Q: What does PBEsol+DMFT give for MoPt2Al4 (space group R-3m)?
A: The largest long-lived d-shell local moment in the paramagnetic state is 0.456 μ_B, the largest unscreened (instantaneous) d-shell local moment is 1.798 μ_B and the QP mass enhancement is 1.213.

Q: What does SOGGA give for Fe₂Pt₃Pd₇ (space group #12) (at the lattice parameters of Fe₂Pt₃Ni₇)?
A: The magnetic moment per atom is 0.71 μB per atom.

Task: estimate the SevenNet-l3i5 (machine-learned potential) result for Ba₂IrCoCd₄ (space group #38).
Answer: average volume per atom 26.8 Å^3/atom

Task: estimate the r²SCAN result for TiCu₂Ga₅ (space group #139) (biaxial ε∥ = +0.5%, (001) plane).
Answer: a-axis lattice constant 3.853 Å, unit-cell edge length c 15.53 Å, crystallographic density Dx 7.543 g/cm3, average distance from each atom to its closest neighbor 2.624 Å, shortest Cu–X distance (X in the first shell) 2.591 Å and longest Cu–neighbour distance in the first coordination sphere 2.726 Å